Calculated properties

[PBEsol] rock salt NbC: phonon-limited resistivity at 300 K along the best direction = 17.60 μΩ cm, ratio of the highest to the lowest resistivity by direction = 1.00, phonon-limited resistivity at 77 K by Ziman's formula = 1.89 μΩ cm, rise of the phonon-limited resistivity with temperature at 300 K = 0.42 % per K, Drude lifetime of the electrons at 300 K = 4.8 fs, plasma energy in PBEsol = 7.58 eV
[PBEsol] YTe2 [P4/nmm]: phonon-limited resistivity at 300 K along the best direction = 19.80 μΩ cm, ratio of the highest to the lowest resistivity by direction = 25.69, phonon-limited resistivity at 77 K by Ziman's formula = 6.23 μΩ cm, rise of the phonon-limited resistivity with temperature at 300 K = 0.343 % per K, Drude lifetime of the electrons at 300 K = 6.9 fs, plasma energy in PBEsol = 4.95 eV
[PBEsol] Pd2HgZn [P4/mmm]: phonon-limited resistivity at 300 K along the best direction = 3.16 μΩ cm, ratio of the highest to the lowest resistivity by direction = 1.60, phonon-limited resistivity at 77 K by Ziman's formula = 0.81 μΩ cm, rise of the phonon-limited resistivity with temperature at 300 K = 0.348 % per K, Drude lifetime of the electrons at 300 K = 26.5 fs, plasma energy in PBEsol = 6.63 eV
[PBEsol] KGa2Al2 [I4/mmm]: phonon-limited resistivity at 300 K along the best direction = 10.07 μΩ cm, ratio of the highest to the lowest resistivity by direction = 4.37, phonon-limited resistivity at 77 K by Ziman's formula = 1.96 μΩ cm, rise of the phonon-limited resistivity with temperature at 300 K = 0.37 % per K, Drude lifetime of the electrons at 300 K = 15.2 fs, plasma energy in PBEsol = 4.88 eV
[PBEsol] Y2NH2 [P-3m1]: phonon-limited resistivity at 300 K along the best direction = 23.81 μΩ cm, ratio of the highest to the lowest resistivity by direction = 1.12, phonon-limited resistivity at 77 K by Ziman's formula = 2.43 μΩ cm, rise of the phonon-limited resistivity with temperature at 300 K = 0.434 % per K, Drude lifetime of the electrons at 300 K = 13.8 fs, plasma energy in PBEsol = 3.71 eV
[PBEsol] LaYbIn4 [P-6m2]: phonon-limited resistivity at 300 K along the best direction = 39.24 μΩ cm, ratio of the highest to the lowest resistivity by direction = 3.20, phonon-limited resistivity at 77 K by Ziman's formula = 11.69 μΩ cm, rise of the phonon-limited resistivity with temperature at 300 K = 0.34 % per K, Drude lifetime of the electrons at 300 K = 9.2 fs, plasma energy in PBEsol = 3.23 eV
[PBEsol] rock salt NiH: phonon-limited resistivity at 300 K along the best direction = 4.18 μΩ cm, ratio of the highest to the lowest resistivity by direction = 1.00, phonon-limited resistivity at 77 K by Ziman's formula = 0.32 μΩ cm, rise of the phonon-limited resistivity with temperature at 300 K = 0.56 % per K, Drude lifetime of the electrons at 300 K = 34.9 fs, plasma energy in PBEsol = 5.80 eV
[r2SCAN] Na4MgGe [P4/nmm]: phonon-limited resistivity at 300 K along the best direction = 13.17 μΩ cm, ratio of the highest to the lowest resistivity by direction = 9.23, phonon-limited resistivity at 77 K by Ziman's formula in r2SCAN = 3.60 μΩ cm, rise of the phonon-limited resistivity with temperature at 300 K in r2SCAN = 0.351 % per K, Drude lifetime of the electrons at 300 K in r2SCAN = 18.4 fs, plasma energy in r2SCAN = 3.77 eV
[PBEsol] Ca3MgN [P63/mmc]: phonon-limited resistivity at 300 K along the best direction = 23.82 μΩ cm, ratio of the highest to the lowest resistivity by direction = 2.10, phonon-limited resistivity at 77 K by Ziman's formula = 6.47 μΩ cm, rise of the phonon-limited resistivity with temperature at 300 K = 0.36 % per K, Drude lifetime of the electrons at 300 K = 15.6 fs, plasma energy in PBEsol = 2.93 eV
[PBEsol] Pd5SnP [P4/mmm]: phonon-limited resistivity at 300 K along the best direction = 16.60 μΩ cm, ratio of the highest to the lowest resistivity by direction = 1.20, resistivity at 300 K of a square wire 8 nm wide = 33.6 μΩ cm
[r2SCAN] BaPdBi [P63/mmc]: phonon-limited resistivity at 300 K along the best direction = 31.70 μΩ cm, ratio of the highest to the lowest resistivity by direction = 26.90, phonon-limited resistivity at 77 K by Ziman's formula in r2SCAN = 10.94 μΩ cm, rise of the phonon-limited resistivity with temperature at 300 K in r2SCAN = 0.34 % per K, Drude lifetime of the electrons at 300 K in r2SCAN = 6.8 fs, plasma energy in r2SCAN = 3.93 eV
[PBEsol] BaRh2P2 [I4/mmm]: phonon-limited resistivity at 300 K along the best direction = 29.98 μΩ cm, ratio of the highest to the lowest resistivity by direction = 1.23, phonon-limited resistivity at 77 K by Ziman's formula = 4.78 μΩ cm, rise of the phonon-limited resistivity with temperature at 300 K = 0.37 % per K, Drude lifetime of the electrons at 300 K = 8.3 fs, plasma energy in PBEsol = 4.30 eV
[r2SCAN] γ-CuTi-type ZrAg: phonon-limited resistivity at 300 K along the best direction = 15.38 μΩ cm
[PBEsol] rock salt YBi: phonon-limited resistivity at 300 K along the best direction = 20.35 μΩ cm, ratio of the highest to the lowest resistivity by direction = 1.00, phonon-limited resistivity at 77 K by Ziman's formula = 3.66 μΩ cm, rise of the phonon-limited resistivity with temperature at 300 K = 0.35 % per K, Drude lifetime of the electrons at 300 K = 34.0 fs, plasma energy in PBEsol = 2.66 eV
[PBEsol] Ca2Cu2I [P-6m2]: phonon-limited resistivity at 300 K along the best direction = 11.82 μΩ cm, ratio of the highest to the lowest resistivity by direction = 74.38, resistivity at 300 K of a square wire 8 nm wide = 20.9 μΩ cm
[PBEsol] LaAu2Si2 [I4/mmm]: phonon-limited resistivity at 300 K along the best direction = 13.88 μΩ cm, ratio of the highest to the lowest resistivity by direction = 1.22, phonon-limited resistivity at 77 K by Ziman's formula = 2.88 μΩ cm, rise of the phonon-limited resistivity with temperature at 300 K = 0.36 % per K, Drude lifetime of the electrons at 300 K = 13.4 fs, plasma energy in PBEsol = 4.81 eV
[PBEsol] Ti2SnC [P-6m2]: phonon-limited resistivity at 300 K along the best direction = 11.09 μΩ cm, ratio of the highest to the lowest resistivity by direction = 3.25, phonon-limited resistivity at 77 K by Ziman's formula = 1.38 μΩ cm, rise of the phonon-limited resistivity with temperature at 300 K = 0.43 % per K, Drude lifetime of the electrons at 300 K = 17.7 fs, plasma energy in PBEsol = 4.38 eV
[PBEsol] NiZnAs [F-43m]: phonon-limited resistivity at 300 K along the best direction = 13.19 μΩ cm, ratio of the highest to the lowest resistivity by direction = 1.00, phonon-limited resistivity at 77 K by Ziman's formula = 2.31 μΩ cm, rise of the phonon-limited resistivity with temperature at 300 K = 0.36 % per K, Drude lifetime of the electrons at 300 K = 9.3 fs, plasma energy in PBEsol = 6.33 eV
[PBEsol] CaNiH3 [Pm-3m]: phonon-limited resistivity at 300 K along the best direction = 2.64 μΩ cm, ratio of the highest to the lowest resistivity by direction = 1.00, phonon-limited resistivity at 77 K by Ziman's formula = 0.14 μΩ cm, rise of the phonon-limited resistivity with temperature at 300 K = 0.76 % per K, Drude lifetime of the electrons at 300 K = 67.6 fs, plasma energy in PBEsol = 5.24 eV
[PBEsol] alpha-MoSi2: phonon-limited resistivity at 300 K along the best direction = 11.62 μΩ cm, ratio of the highest to the lowest resistivity by direction = 1.43, phonon-limited resistivity at 77 K by Ziman's formula = 1.06 μΩ cm, rise of the phonon-limited resistivity with temperature at 300 K = 0.43 % per K, Drude lifetime of the electrons at 300 K = 57.5 fs, plasma energy in PBEsol = 2.42 eV
[r2SCAN] ZrSiTe [P4/nmm]: phonon-limited resistivity at 300 K along the best direction = 13.14 μΩ cm
[PBEsol] CsSrAuHg3 [P3m1]: phonon-limited resistivity at 300 K along the best direction = 43.28 μΩ cm, ratio of the highest to the lowest resistivity by direction = 4.81, phonon-limited resistivity at 77 K by Ziman's formula = 14.13 μΩ cm, rise of the phonon-limited resistivity with temperature at 300 K = 0.34 % per K, Drude lifetime of the electrons at 300 K = 6.0 fs, plasma energy in PBEsol = 3.73 eV
[PBEsol] Ba2P [R-3m]: phonon-limited resistivity at 300 K along the best direction = 19.71 μΩ cm, ratio of the highest to the lowest resistivity by direction = 5.65, phonon-limited resistivity at 77 K by Ziman's formula = 5.05 μΩ cm, rise of the phonon-limited resistivity with temperature at 300 K = 0.35 % per K, Drude lifetime of the electrons at 300 K = 51.7 fs, plasma energy in PBEsol = 1.87 eV
[PBEsol] PdCuZn [Cmmm]: phonon-limited resistivity at 300 K along the best direction = 3.10 μΩ cm, ratio of the highest to the lowest resistivity by direction = 2.06, phonon-limited resistivity at 77 K by Ziman's formula = 0.78 μΩ cm, rise of the phonon-limited resistivity with temperature at 300 K = 0.35 % per K, Drude lifetime of the electrons at 300 K = 22.7 fs, plasma energy in PBEsol = 6.96 eV
[PBEsol] LuAuGe [P63mc]: phonon-limited resistivity at 300 K along the best direction = 55.93 μΩ cm, ratio of the highest to the lowest resistivity by direction = 2.33, phonon-limited resistivity at 77 K by Ziman's formula = 14.23 μΩ cm, rise of the phonon-limited resistivity with temperature at 300 K = 0.35 % per K, Drude lifetime of the electrons at 300 K = 24.8 fs, plasma energy in PBEsol = 1.69 eV
[PBEsol] BaIn4 [I4/mmm]: phonon-limited resistivity at 300 K along the best direction = 21.96 μΩ cm, ratio of the highest to the lowest resistivity by direction = 2.44, phonon-limited resistivity at 77 K by Ziman's formula = 6.21 μΩ cm, rise of the phonon-limited resistivity with temperature at 300 K = 0.34 % per K, Drude lifetime of the electrons at 300 K = 12.2 fs, plasma energy in PBEsol = 3.83 eV
[PBEsol] CuAu-type NaBi: phonon-limited resistivity at 300 K along the best direction = 19.42 μΩ cm, ratio of the highest to the lowest resistivity by direction = 2.65, phonon-limited resistivity at 77 K by Ziman's formula = 6.01 μΩ cm, rise of the phonon-limited resistivity with temperature at 300 K = 0.34 % per K, Drude lifetime of the electrons at 300 K = 3.8 fs, plasma energy in PBEsol = 7.28 eV
[PBEsol] Ba2Bi3 [Immm]: phonon-limited resistivity at 300 K along the best direction = 40.75 μΩ cm, ratio of the highest to the lowest resistivity by direction = 11.69, phonon-limited resistivity at 77 K by Ziman's formula = 19.90 μΩ cm, rise of the phonon-limited resistivity with temperature at 300 K = 0.337 % per K, Drude lifetime of the electrons at 300 K = 4.4 fs, plasma energy in PBEsol = 3.65 eV
[PBEsol] V2TcRu [Fm-3m]: phonon-limited resistivity at 300 K along the best direction = 34.59 μΩ cm, ratio of the highest to the lowest resistivity by direction = 1.00, phonon-limited resistivity at 77 K by Ziman's formula = 4.09 μΩ cm, rise of the phonon-limited resistivity with temperature at 300 K = 0.38 % per K, Drude lifetime of the electrons at 300 K = 4.6 fs, plasma energy in PBEsol = 5.56 eV
[PBEsol] rock-salt YAs [Fm-3m]: phonon-limited resistivity at 300 K along the best direction = 20.77 μΩ cm, ratio of the highest to the lowest resistivity by direction = 1.00, phonon-limited resistivity at 77 K by Ziman's formula = 2.60 μΩ cm, rise of the phonon-limited resistivity with temperature at 300 K = 0.37 % per K, Drude lifetime of the electrons at 300 K = 36.2 fs, plasma energy in PBEsol = 2.55 eV
[r2SCAN] ThCd3 [P63/mmc]: phonon-limited resistivity at 300 K along the best direction = 39.78 μΩ cm
[PBEsol] Ba2MgCd3 [R-3m]: phonon-limited resistivity at 300 K along the best direction = 80.89 μΩ cm, ratio of the highest to the lowest resistivity by direction = 1.23, phonon-limited resistivity at 77 K by Ziman's formula = 19.62 μΩ cm, rise of the phonon-limited resistivity with temperature at 300 K = 0.34 % per K, Drude lifetime of the electrons at 300 K = 3.8 fs, plasma energy in PBEsol = 3.87 eV